Within binary-encounter-Bethe (BEB) theory on G0W0 levels//ωB97X-D3(BJ), gaseous BrCl (name: bromine monochloride) (remark: not checked against measurements) is found to have an electron ionization (EI) cross-section peak energy of 65 eV. Within binary-encounter-Bethe (BEB) theory on G0W0 levels//ωB97X-D3(BJ), gaseous SiI4 (name: silicon tetraiodide) (remark: not checked against measurements) is found to have an electron ionization (EI) cross-section peak energy of 53 eV. Within binary-encounter-Bethe (BEB) theory on G0W0 levels//ωB97X-D3(BJ), gaseous B(CH2SiMe3)Cl2 (name: dichloro(trimethylsilylmethyl)borane) (remark: not checked against measurements) is found to have an electron ionization (EI) cross-section peak energy of 69 eV. Within binary-encounter-Bethe (BEB) theory on G0W0 levels//ωB97X-D3(BJ), gaseous In(NCO) (name: (isocyanato)indium) (remark: not checked against measurements) is found to have an electron ionization (EI) cross-section peak energy of 84 eV. Within binary-encounter-Bethe (BEB) theory on G0W0 levels//ωB97X-D3(BJ), gaseous SeMe2 (name: dimethylselenium) (remark: not checked against measurements) is found to have an electron ionization (EI) cross-section peak energy of 64 eV. gaseous PHMe (name: hydrido(methyl)phosphorus) was studied in binary-encounter-Bethe (BEB) theory on G0W0 levels//ωB97X-D3(BJ) (remark: not checked against measurements), where its electron ionization (EI) cross-section peak energy equals 62 eV. gaseous InFCl2 (name: dichlorofluoroindium) was studied in binary-encounter-Bethe (BEB) theory on G0W0 levels//ωB97X-D3(BJ) (remark: not checked against measurements), where its electron ionization (EI) cross-section peak energy equals 83 eV. gaseous Si(OH)3(OEt) (name: ethoxytrihydroxysilane) was studied in binary-encounter-Bethe (BEB) theory on G0W0 levels//ωB97X-D3(BJ) (remark: not checked against measurements), where its electron ionization (EI) cross-section peak energy equals 86 eV. Within binary-encounter-Bethe (BEB) theory on G0W0 levels//ωB97X-D3(BJ), gaseous SnH2(NHMe2) (name: (dimethylamine)dihydridotin) (remark: not checked against measurements) is found to have an electron ionization (EI) cross-section peak energy of 61 eV. gaseous GaMe2(nPr) (name: dimethyl(propyl)gallium) was studied in binary-encounter-Bethe (BEB) theory on G0W0 levels//ωB97X-D3(BJ) (remark: not checked against measurements), where its electron ionization (EI) cross-section peak energy equals 72 eV. gaseous GaCl2(NEt2) (name: dichloro(diethylamido)gallium) was studied in binary-encounter-Bethe (BEB) theory on G0W0 levels//ωB97X-D3(BJ) (remark: not checked against measurements), where its electron ionization (EI) cross-section peak energy equals 74 eV. gaseous GeMeI2 (name: diiodo(methyl)germanium) was studied in binary-encounter-Bethe (BEB) theory on G0W0 levels//ωB97X-D3(BJ) (remark: not checked against measurements), where its electron ionization (EI) cross-section peak energy equals 54 eV.